{"compound": "bare (0001)-oriented cobalt surface", "system": "surface Co atom (bonded to H and 9 Co, and to O of the adsorbate; 0.1 Å above the adsorbate-free surface's top heavy atom) beside the adsorbed product of the step OH* → O* + H* (earlier: OH is adsorbed alone), surface concentration Γ = 1.19 nm⁻²", "method": "r2SCAN ΔSCF on r2SCAN+rVV10 geometries", "remark": "the product may have lower forms; about the mean of a spin-split line", "ΔBE(Co 2p3/2) vs. the substrate peak [eV]": 0.01, "initial-state contribution to the substrate-referenced cobalt 2p3/2 binding-energy shift [eV]": 0.00, "final-state term of ΔEB(Co 2p3/2) relative to the substrate peak [eV]": 0.01}